DFT results

ScTi3N4 (R-3m) (gap: HSE06, wavelength: 193, period: 100, width: 30, height: 150) was studied in PBEsol, with independent particles, where its real part of the film's complex refractive index at 193 nm equals 2.25 and its film k at 193 nm equals 2.06.
Within r²SCAN, Sn2Co3 (Pnma) is found to have a magnetization M of 0.8 μ_B/atom.
Within DD-r2SCANH with spin-orbit coupling, K3Sr2SbO6 (C2/m) is found to have an excess of the smallest direct bandgap over the fundamental bandgap at the DD-r2SCANH level of 0.00 eV.
Within MPB, on r2SCAN with the gap of HSE06, ZnCdTe2 (I-42d) is found to have a smallest centre-to-centre separation of a waveguide pair at λ = 1550 nm of 1397 nm.
Within r²SCAN, ZnSr3ON2 (P4/mmm) is found to have a formation energy of -1.4 eV atom⁻¹.
Within r²SCAN, Co2Fe (I4/mmm) is found to have a mass per unit volume of 8.55 g/cm^3, an E_compound − E_competing phases of 7 meV/atom, a cohesive energy of 4.85 eV atom⁻¹ and an electronic density of states at the Fermi level N(EF) of 0.62 per eV per atom.
Within r2SCAN+rVV10, Dy2BaO4 (Pnma) (remark: 4f moments left out) is found to have a magnetization M of 0.0 μ_B/atom.
Within r²SCAN, rock-salt terbium monotelluride is found to have a K0 of 69 GPa.
CuZn2AlTe4 (I-42m) was studied in fully quasi-harmonic phonons in HSE06 (with r2SCAN's k-mesh correction), where its full-QHA orientation-averaged linear expansion coefficient αL at 300 K with the HSE06 hybrid functional equals 10.0 ppm/K.
Ag2SrO2 (I4_1/amd) was studied in r²SCAN, where its K0 equals 75 GPa.
Within r²SCAN, CuScSi (P-62m) is found to have an intraband plasma energy at the r2SCAN level of 2.19 eV, a ρ(300 K) for 8 nm × 8 nm wire from r2SCAN of 37.1 μΩ-cm, a phonon contribution to the resistivity at 77 K (Ziman formula, r2SCAN meta-GGA) of 3.31 μΩ-cm, a Drude relaxation time at 300 K (r2SCAN) of 35.1 fs, a r2SCAN phonon-limited TCR at 300 K of 0.394 % per K and a resistivity anisotropy ρ_max/ρ_min (r2SCAN) of 2.42.
Within the Boltzmann equation for a metal (on r2SCAN's electron-phonon coupling, with PBEsol's spin-orbit correction), WNb3 (Fm-3m) is found to have an electron λ_mfp(300 K) of 4.8 nm, an electron-phonon resistivity ρe-ph at T = 300 K of 11.78 μΩ-cm, an electrical resistivity of a square nanowire 8 nm wide at 300 K (r2SCAN, with any SOC correction) of 18.2 μΩ-cm, a r2SCAN Drude scattering time τ of electrons at 300 K, including any SOC correction of 5.9 fs, a ratio of worst-direction to best-direction resistivity in r2SCAN, after any SOC correction of 1.00 and a lowest principal value of ρe-ph at 300 K from r2SCAN with any correction for spin-orbit interaction of 11.78 μΩ-cm.
Within r2SCAN+rVV10, GaScZnO4 (R3m) is found to have a lowest optical phonon frequency at Γ of 104 cm-1 and a highest phonon frequency at Γ with the non-analytical term correction of 703 cm-1.
Within r2SCAN+rVV10, the (112) surface of MgGa2SnN4 (I-42m) (remark: may be polar) is found to have an E_surf of 2.2 J/m2.
Ag2ZnSnS4 (I-42m) was studied in r²SCAN, where its K0 equals 62 GPa.
Within strained cells' stresses (r2SCAN), Ba3IrC3N3 (P6_3/m) is found to have a longitudinal modulus M passed to AMSET of 84 GPa.